Formula; Symmetry; Functional; Distance to the next valence band [eV]
C₁₇H₁₀N₂O₄; P-1, triclinic; r2SCAN+rVV10; 0.01
NaLa(SeO₄)₂; P-1, triclinic; DFT (r2SCAN); 0.06
ordered Zr₀.₅Ti₀.₅O₂; P2₁2₁2, orthorhombic; DFT (r2SCAN); 0.00
ordered NaGaTe₁.₅Se₀.₅; C2, monoclinic; r2SCAN+rVV10; 0.48
C4H4O4; P21/c; r2SCAN+rVV10; 0.00
C₁₂H₁₂BrNO₅; P2₁, monoclinic; r2SCAN+rVV10; 0.00
K₂CaH₄; I4/mmm, tetragonal; DFT (r2SCAN); 0.11
ordered Sr₀.₇₅Ca₀.₂₅Se; Cmmm, orthorhombic; r2SCAN+rVV10; 0.00